1. surface step cod* + O* → cyclo[CCH2CH2CHCHCH2CH2CH]* + OH* on Rh(100), cod: 1,5-cyclooctadiene: RPBE//rev-vdW-DF2 activation barrier from the separately adsorbed reactants 0.92 eV